Computed values

| crystal | system | theory | d_H–H of the adsorbed species [angstrom] |
|---|---|---|---|
| H2 adsorbed on Ir(211) with an H precoverage of 9.1 nm⁻² | surface cell area 1.09 nm² | rev-vdW-DF2 | 0.75 |